{"formula": "ordered MgSe0.125S0.125Te0.75", "sg": "Pm", "case": "+1% [010] uniaxial strain", "xc": "r2SCAN+D3(BJ)", "volume per atom [Å^3/atom]": 30.7}
{"formula": "ordered Mg0.25Zn0.75Se0.5Te0.5", "sg": "Pm", "xc": "HSE06", "calculated energy gap [eV]": 1.85}
{"formula": "AgPt", "sg": "P4/mmm", "case": "1 + 1 superlattice", "xc": "r²SCAN", "ρλ along the c-axis [10⁻¹⁶ Ω m²]": 17.97}
{"formula": "CsBeBr3", "sg": "Cmc2_1", "xc": "evGW0@PBEsol", "calculated energy gap [eV]": 7.11}
{"formula": "Ga4P3As", "sg": "P3m1", "case": "+0.5% biaxial strain in the (11-20) plane", "xc": "HSE06", "calculated energy gap [eV]": 1.81, "measured": "GaP0.75As0.25 (alloy, F-43m): band gap 2.12 eV (300 K, indirect, single-crystal epitaxial film, optical measurement)"}
{"formula": "CrB-type ScSi", "sg": "Cmcm", "case": "-3% uniaxial strain along [010]", "xc": "HSE06", "N(E) within ~0.2 eV of E_F [states/eV per atom]": 0.404, "⟨v_F⟩ [10⁵ m/s]": 5.586, "total energy per atom referenced to zero strain [meV per atom]": 13.08, "stress along the uniaxial loading direction (positive for tension) [GPa]": -8.044}
{"formula": "ZrRhAs", "sg": "F-43m", "xc": "r²SCAN", "volume per atom [Å^3/atom]": 18.7}
{"formula": "VNi6Bi", "sg": "P4/mmm", "xc": "SevenNet-0 (machine-learned potential)", "lowest optical phonon frequency at Γ (imaginary shown as negative) [cm-1]": 77.34}